Simulation summary

formula & symmetry & system & functional & remark & result \\
\hline
formation of the SiH$_{3}$⁺/Te(SiH$_{3}$)⁻ ion pair in electron collisions with free Te(SiH$_{3}$)$_{2}$ molecules & - & - & B2GP-PLYP-D3(BJ)//ωB97X-D3(BJ) & not checked against measurements & E$_{th}$ (thermochemical, 0 K) 8.41 eV \\
ZnEt2 adsorbed on hydroxylated monoclinic HfO2(-111), with 2.3 terminal OH and 2.3 bridging OH per nm² & - & coverage 0.76 per nm², intact & r2SCAN+rVV10 & - & length of the shortest adsorbate-to-surface C-Hf bond 2.61 Å; length of the shortest adsorbate-to-surface H-Hf bond 2.29 Å; length of the shortest adsorbate-to-surface Zn-O bond 2.05 Å; largest change in Zn-C bond length on adsorption 0.136 Å; largest change in C-H bond length on adsorption 0.010 Å \\
gas-phase electron-impact dissociative ionization C$_{2}$HCl$_{3}$ + e⁻ → CCl$_{2}$CH⁺ (rearranged) + Cl + 2e⁻ & - & parent molecule: trichloroethylene & PBE0-D3(BJ)//ωB97X-D3(BJ) & - & E$_{th}$ (thermochemical, 0 K) 12.48 eV \\
electron-impact ion-pair formation from gas-phase HCOOH giving HOCH⁺ and O⁻ & - & parent molecule: formic acid & PBE0-D3(BJ)//ωB97X-D3(BJ) & not checked against measurements & E$_{th}$ (thermochemical, 0 K) 14.95 eV \\
Si–N bond-breaking reaction of Si(NH$_{2}$)$_{2}$(OH)-NHSiH$_{3}$ (a cluster representing silicon nitride) with HF and HCl in water & - & with 3 extra water molecules treated explicitly, 1 mol L⁻¹ preassembled etchant, via an associative pathway & ωB97M-V/SMD//B3LYP-D4 & this method missed its lab check; the vibrations don't confirm a saddle & Gibbs free energy of TS2 (Si–O bond formation) relative to the separated reactants at 25 °C -87.1 kJ mol⁻¹ \\
gallium nitride & - & N self-interstitial, charge +2, spin 1/2, about C1 symmetry, nucleus: N with 1 N at 1.18 Å and 2 Ga at 2.05 Å, part of the defect, 1.18 Å from the atom with the most spin & DD-PBE0 on HSE06 geometries & - & ¹⁴N isotropic hyperfine coupling constant -0.58 MHz; ¹⁴N anisotropic hyperfine constant b (A∥ = a + 2b) 16.0 MHz; ¹⁴N nuclear quadrupole coupling constant 4.78 MHz; local spin population from Voronoi analysis 0.253 electrons \\
isolated neutral C–S diatomic system & - & lowest state found, referenced to the free atoms & scalar-relativistic LDA & not checked against measurements & two-body interaction energy at 0.35 Å separation 697.8 eV; two-body interaction energy at 0.4 Å separation 494.3 eV; two-body interaction energy at 0.45 Å separation 359.6 eV; two-body interaction energy at 0.5 Å separation 268.6 eV; two-body interaction energy at 0.6 Å separation 161.0 eV; two-body interaction energy at 0.7 Å separation 103.1 eV \\
ZnTe & F-43m & interstitial Ni & HSE06 & a lower state may be missing; this method missed its lab check on levels & FWHM at 300 K of the luminescence from hole capture by a centre of charge 0 0.29 eV \\
amorphous Si$_{2}$N$_{2}$O surface terminated with 1.7 NH$_{2}$, 3.4 OH and 3.4 NH groups per nm² & - & reaction O-H* + Ru(tmm)(CO)3 → O-Ru(CO)3(tmm·H)* (Ru(tmm)(CO)3 = tricarbonyl(trimethylenemethane)ruthenium) at a full inhibitor layer of (dimethylamino)trimethylsilane (bound by SiMe3(NMe2) + H* → SiC3H9* + C2H7N; 2.5 per nm²), less one molecule per cell,, A = 1.18 nm², P = 10 Pa & transition-state theory on r2SCAN+rVV10 & not checked against measurements; its edge-sharing tetrahedra may be unusually reactive; one patch of a glass that a learned potential made; the product can fall back, so it assumes a further step that takes 1 s; the slab has a lower form; with estimated vibrations & log10 of the net turnover frequency in s⁻¹ at 150 °C, neglecting competing reactions -20.8; log10 of the net turnover frequency in s⁻¹ at 250 °C, neglecting competing reactions -19.4; log10 of the net turnover frequency in s⁻¹ at 350 °C, neglecting competing reactions -18.5 \\
(-111)-oriented β-ZrF$_{4}$ surface & - & top Zr atom (originally bonded to 6 F) carrying 1 Me2amd (the surface has 1 F fewer; Me2amd = N,N'-dimethylacetamidinate), 1.80 nm² supercell & r2SCAN+rVV10 & - & Bader charge of the Zr atom 2.77 e; summed ligand Bader charge -0.40 e; outward displacement of the Zr atom 0.09 Å; shortest surface bond of the Zr atom 2.04 Å; number of bonds still linking the Zr atom to the surface 5 \\
the gas-phase reaction Hf(NHEt)(NMe2)3 → HfH(NMe2)3 + HN=CHMe & - & - & transition-state theory on r2SCAN-D4//PBE0-D3(BJ) & not checked against measurements; the saddle lies below the separated products & log10 of the high-pressure-limit rate constant in s⁻¹ at 200 °C -5.2; log10 of the high-pressure-limit rate constant in s⁻¹ at 300 °C -2.0; log10 of the high-pressure-limit rate constant in s⁻¹ at 400 °C 0.2 \\
T-phase (P4mm) PbZr$_{0.5}$Ti$_{0.5}$O$_{3}$ (001) layer between two grounded Pt (001) contacts & - & 17 cation planes thick, ending in (Zr,Ti)O2, ordered alloy, fcc Pt strained to fit the film, abrupt single-domain model & LDA on r2SCAN+rVV10 geometries & not checked against measurements & out-of-plane internal field E$_{int}$ in the film (positive if parallel to the polarization) -1.2 MV/cm \\
fluorinated alpha-Al$_{2}$O$_{3}$(0001), 10.2 F/nm² & - & ligand transfer F* + Hhfac → hfac* + HF, which hands hfac to a top Al atom (originally bonded to 2 O and 2 F), 1.37 nm² supercell & RPBE//r2SCAN+rVV10 & not checked against measurements; the starting site has a lower form & reactant adsorption energy before reaction (negative means binding) 0.12 eV; reaction energy ΔE = E(separated products) − E(separated reactants) 0.30 eV; ΔE from separated reactants to adsorbed products, prior to desorption 0.92 eV; desorption energy of the volatile product -0.62 eV \\
gas-phase dissociative ionization e⁻ + CH2NHMe → MeN=CH2⁺ + H + 2 e⁻ & - & parent molecule: methylaminomethyl radical & CCSD(T)//ωB97X-D3(BJ) & not checked against measurements & E$_{th}$ (thermochemical, 0 K) 10.53 eV \\
non-crystalline In-Ga oxide of metal composition In:Ga = 1:2 & - & O atom (bonded to 2 In and 1 Ga; 3.06 Å from the defect) at interstitial H (charge -1; as H on metal; nearest metals Ga at 1.5 Å, Ga at 2.2 Å, Ga at 2.8 Å, Ga at 3.1 Å and Ga at 3.7 Å) & r2SCAN & such values missed their lab check; a learned potential made the glass; usually not the lowest form at this charge; includes a lasting rearrangement of the glass & ¹⁷O quadrupole coupling constant (C_Q) 5.34 MHz; quadrupolar asymmetry 0.27 \\
OH/H$_{2}$O-terminated AlN(0001) (3:1, one adsorbate on each top Al atom) & - & surface O atom (bonded to H and Al; accepting an H bond from O, donating an H bond to Cl; 0.1 Å below the adsorbate-free surface's top heavy atom) beside reacted HfCl4 (split into Cl3Hf (on O) and Cl (with no bond to the surface)), coverage 1.00 × 10¹⁴ cm⁻² & PBEsol ΔSCF on r2SCAN+rVV10 geometries & its lab check passed, but had no case like this; the slab has an unscreened polarization field; the surface is metastable, as it has a lower form; the slab's own field lowers the top's lines by roughly 0.55 eV against the substrate's; other products may be lower & O 1s core-level binding energy (CLBE, from the surface's pre-adsorption vacuum level, aligned to one measured peak) 535.88 eV \\